Calculated properties

compound & space group & case & functional & theoretical E_g [eV] \\
\hline
ZnAu4Hf & C2/m, no. 12 & - & vdW-DF-cx & 0.0 \\
Ni2ZrSi2 & I4/mmm, no. 139 & (100) biaxial strain, ε = -2% & HSE12 & 0.0 \\